Calculated properties

HSE06 predicts that Ti<sub>2</sub>W<sub>2</sub>C<sub>3</sub> [R-3m] has a mean atomic volume of 11.3 A^3/atom. PET-MAD-S 1.6 (machine-learned potential) predicts that TaPt6Pb [Amm2] (+1% biaxial strain in the (100) plane) has a mean atomic volume of 16.7 A^3/atom. HSE06 gives Cr2Ni2AgAu3 [Fmmm] (remark: doubtful) a mean atomic volume of 16.0 A^3/atom. PBEsol predicts that Y2Ni4AlGe3 [P-4m2] (+3% uniaxial strain along [100]) has a mean atomic volume of 15.7 A^3/atom. MACE-MPA-0 (machine-learned potential) gives Pb<sub>3</sub>Hg<sub>2</sub>Se<sub>5</sub> [R-3m] a mean atomic volume of 27.7 A^3/atom. PET-OMat-S (machine-learned potential) predicts that MoPd<sub>2</sub>Ag [P4/mmm] (under 16 GPa) has a mean atomic volume of 14.9 A^3/atom. PET-OMat-S (machine-learned potential) predicts that IrNi<sub>3</sub>Ge<sub>2</sub> [P3m1] has a mean atomic volume of 12.8 A^3/atom. PBEsol gives HfSn<sub>2</sub>TiS<sub>8</sub> [C2/m] (biaxial ε<sub>∥</sub> = +1.2%, (001) plane) a mean atomic volume of 22.4 A^3/atom.